Simulation summary

Formula	Space group	Case	Theory	Remark	Result
NbVMn2	P4/mmm	-	DFT (r2SCAN)	-	mean ε2 over 800–2500 nm (interband only, no Drude term) 26
orthorhombic BH12LiN4	No. 29	-	r²SCAN+rVV10	-	V_zz at the Li nucleus -0.13 ×10²¹ V/m²; η of the EFG at Li 0.89; magnitude of the Li quadrupole coupling constant 0.126 MHz; highest nuclear quadrupole resonance frequency of lithium 0.071 MHz; V_zz at the B nucleus -0.12 ×10²¹ V/m²; η of the EFG at B 0.37
orthorhombic CuO2Tl3	No. 58	-	hybrid DFT (HSE06)	-	calculated band gap 0.67 eV
tetragonal As2Ba3	No. 122	-	hybrid DFT (HSE06)	-	calculated band gap 0.56 eV
orthorhombic Ga4La3Mg4	No. 71	-	DFT (r2SCAN)	-	enthalpy of formation -0.53 eV per atom
orthorhombic Co2PaSc2	No. 71	-	DFT (r2SCAN)	-	colour parameter L* 81; a* coordinate in CIELAB color space -4; CIELAB b* 5; C* 6
GdZnTl	P63/mmc	-	DFT (r2SCAN)	-	Gd 5d PDOS at E_F (states/eV/Gd atom) 0.75; Gd 4f PDOS at E_F (states/eV/Gd atom) 0.049; Zn 3d PDOS at E_F (states/eV/Zn atom) 0.011; Tl 6s PDOS at E_F (states/eV/Tl atom) 0.010; Tl 6p PDOS at E_F (states/eV/Tl atom) 0.36
knorringite (Cr2Mg3O12Si3)	-	-	r²SCAN+U	-	B_0 164 GPa
rhombohedral CsLi6O6Ta	No. 166	-	DFT (r2SCAN)	-	m_n* parallel to the (001) plane 2.1 m0; effective electron mass in the c direction 2.3 m0
La6Cu2Au	Immm	-	DFT (r2SCAN)	-	La 5d PDOS at E_F (states/eV/La atom) 1.13; La 4f PDOS at E_F (states/eV/La atom) 0.12; Cu 3d PDOS at E_F (states/eV/Cu atom) 0.087; Au 5d PDOS at E_F (states/eV/Au atom) 0.097
orthorhombic Ca3Sn2Sr	No. 26	-	DFT (r2SCAN)	-	average volume per atom 33.6 Å^3/atom
monoclinic MoNa2O6W	No. 14	-	r²SCAN+U	-	VB1–VB2 splitting in the spin channel of the VBM 0.00 eV
orthorhombic Al4Y3	No. 71	-	DFT (r2SCAN)	metallic, and in good metals electrons carry most of the heat	ratio of bulk to shear moduli (K/G) 1.33; longitudinal wave speed c_L 5.98 km s⁻¹; sound velocity v_T (shear mode) 3.67 km s⁻¹; Debye sound velocity v_D 4.05 km s⁻¹; Debye temperature (Θ_D) 424 K; minimum lattice thermal conductivity 0.91 W/m·K
Tc3Se4I	P21/c	-	r²SCAN+rVV10	-	avg. Bader vol. (Tc) 13.6 Å³; avg. Bader vol. (Se) 28.6 Å³; avg. Bader vol. (I) 44.2 Å³
monoclinic ClRe3S4	No. 14	-	DFT (r2SCAN)	-	electron DOS effective mass 2.8 m0; N_C (300 K) 1.2e+20 cm^-3; spacing of the two lowest CBs 0.03 eV; hole effective mass m_h* 6.3 m0; m_dh* 9.4 m0; effective density of states at the valence band edge at 300 K 7.2e+20 cm^-3
tetragonal Hf2ScSn2	No. 127	-	DFT (r2SCAN)	-	avg. Bader vol. (Sc) 13.3 Å³; avg. Bader vol. (Hf) 19.7 Å³; avg. Bader vol. (Sn) 30.0 Å³
orthorhombic Bi2SbSc3	No. 71	-	r²SCAN+rVV10	-	first-neighbor distance r(Sc–Sb) 2.93 angstrom; first-neighbor distance r(Sc–Bi) 2.97 angstrom
rhombohedral Hf3N8NbSc4	No. 166	-	DFT (r2SCAN)	-	average volume per atom 11.3 Å^3/atom
rhombohedral KO3Ru	No. 148	-	DFT (r2SCAN)	-	ΔE_hull 31 meV atom⁻¹; cohesive energy of the solid 4.53 eV per atom; crystallographic density D_x 4.29 g/cc
La2Rh4Sn3Bi	P-4m2	-	DFT (r2SCAN)	-	Bi 6p electron count per atom (filled states) 3.1; normalized first moment of the occupied Bi 6p projected density of states about E_F -3.68 eV
hexagonal BIr3Mg	No. 189	193Ir nuclear gamma resonance (NGR) spectrum	DFT (r2SCAN)	-	mean IS (vs. metallic Ir) 0.11 mm/s
orthorhombic O4PSb	No. 62	-	r²SCAN+rVV10	-	O 2p electron count per atom (filled states) 5.0; O 2p-band center vs. VBM (occupied states) -3.67 eV
orthorhombic Br3FK2Mg	No. 71	-	r²SCAN+rVV10	-	effective mass of electrons 0.36 m0
monoclinic MnSe5	No. 10	-	r²SCAN+rVV10 shifted to the HSE06 gap	-	calculated energy difference ΔE (absorption onset minus band gap) 0.37 eV; absorption threshold for vertical transitions at α = 10 μm⁻¹ 1.07 eV; direct contribution to the absorption coefficient at 589 nm 59 per μm; ideal solar conversion efficiency of a 0.5 micron thick PV cell without phonon-assisted absorption 9.9 %